First-principles data

β-Si₃N₄, defect pair of a phosphorus-for-silicon substitution and a germanium-for-silicon substitution, net spin 1 μB at charge 0 and 0 μB at charge -1, in a metastable form at charge 0; DD-r2SCAN + one-dimensional multiphonon theory with HSE06 coupling (remark: one charge is never the lowest (negative U); it has rearranged away from the named sites; one vibration describes it poorly; near or past the s-wave limit, so it only shows fast capture; such values missed their lab check badly, and real capture can be far faster); direct non-radiative multiphonon capture cross-section for electrons at 300 K, defect initially in charge state 0 1.7e-13 cm²
wurtzite AlN [P6₃mc], defect pair of an interstitial hydrogen atom and a magnesium-for-aluminum substitution, net spin 1 μB at charge -1 and 0 μB at charge -2; r2SCAN + one-dimensional multiphonon theory with HSE06 coupling (remark: one charge is never the lowest (negative U); the pair isn't bound at some charges; such values missed their lab check badly, and real capture can be far faster); direct non-radiative multiphonon capture cross-section for electrons at 300 K, defect initially in charge state -1 2.6e-18 cm²